GGA-PBEsol gives TaNbAs2P2 (space group P1, #1) a frequency of the highest optical mode at Γ in the computed cell of 377.1 cm-1 and a mixing enthalpy with respect to Cm TaNbAs4 and Cm TaNbP4 of 19.57 meV/atom.
Experimentally, BiPO4 (monoclinic, P21/c) has a formation enthalpy of -1173 kJ/mol. r2SCAN+rVV10 gives BiPO4 (space group Cmcm, #63) an E_f of -2.14 eV per atom.
HSE predicts that TiNH (space group F-43m, #216) (with the lattice vectors of ZrNH) has a computed lowest direct band-gap energy E_dir of 1.383 eV.
r²SCAN gives WO3 (space group P-421m) (-2.25% biaxial strain in the (100) plane) a lowest zone-centre optic mode frequency (negative when imaginary) of 59.39 cm-1.
PBEsol+DMFT predicts that AgRhS2 (space group R-3m, #166) has a highest long-lived on-site d-electron moment in the paramagnetic (PM) phase of 0.019 μB and a largest instantaneous d-electron local moment of 1.161 μB.
PET-OMat-S (machine-learned potential) predicts that SrTi2Pt2 (space group I4/mmm, #139) has a bulk elastic modulus of 97 GPa.
MACE-MPA-0 (machine-learned potential) gives Ta8MnMo (space group P-1, #2) (at a pressure of 2.5 GPa) (remark: without LO-TO splitting) a highest phonon wavenumber at q = 0 (without LO–TO splitting) of 235 cm-1.
MS-PBEl gives Ga2AlPSb2 (space group P3m1, #156) an E_f of -0.17 eV per atom.
r²SCAN gives Zr2IrNi3 (space group R-3m) a volume per atom of 14.5 Å^3/atom.
PET-OMat-S (machine-learned potential) gives YNi2GeAs (space group I4mm) a lowest zone-centre optic mode frequency (negative when imaginary) of 64.24 cm-1.
GGA-PBEsol gives BaSrAuGe (space group R3m, #160) a near-Fermi-level density of states (DOS, window half-width ≈ 0.2 eV) of 0.870 states/eV per atom, a Fermi velocity averaged over the Fermi surface of 2.458 10⁵ m/s, a shear modulus (VRH average) of 8.55 GPa, a Hill Young's modulus EH of 22.46 GPa, a C11 of 56.96 GPa and a C12 of 15.29 GPa.
DFT-LDA gives PtRu3 (space group Pm-3m, #221) a volume per atom of 13.5 Å^3/atom.
PET-OMAD-S (machine-learned potential) gives Ga2AsBi (space group I-42d, #122) a C44 of 36.36 GPa, a Hill-averaged Poisson ratio of 0.268, an aggregate compressional wave velocity VP of 3.612 km/s, a vt (polycrystal) of 2.033 km/s and a Debye characteristic temperature from elastic data of 225.1 K.
r²SCAN predicts that Ba3HfZrTiO9 (space group P3m1) has a volume per atom of 14.0 Å^3/atom.
r²SCAN gives CuAs3O8 (space group C2/m) a unit cell dimension a of 8.058 Å, a D_calc of 4.374 g/cm^3 and a cell angle beta (conventional cell) of 98.71 deg.
r2SCANh gives KLi2SbSe3S (space group Cm) a computed lowest direct band-gap energy E_dir of 2.219 eV.
r2SCAN+SOC gives CaPdGe (space group P63/mmc, #194) an E_f of -0.75 eV per atom.
HSE gives Zr2TeS (space group Pmc21) a bulk elastic modulus of 88 GPa.
HSE gives Sb3Ga2PAs4 (space group Imm2, #44) a volume per atom of 27.2 Å^3/atom.
r²SCAN predicts that Li3AgI4 (space group I-42m, #121) has a static dielectric constant κ of 5.2.
HSE gives Ba2NF (space group R-3m, #166) ((0001) in-plane biaxial strain of +2.4%) a computed lowest direct band-gap energy E_dir of 1.820 eV.
HSEsol gives CaRu2Sb2 (space group I4/mmm, #139) a lowest zone-centre optic mode frequency (negative when imaginary) of 115.0 cm-1.
DFT-LDA gives CaGeSeO6 (space group P312, #149) a volume per atom of 11.4 Å^3/atom.
r²SCAN predicts that LaTaAsO (space group P4/nmm, #129) (remark: without LO-TO splitting) has a highest phonon wavenumber at q = 0 (without LO–TO splitting) of 442 cm-1.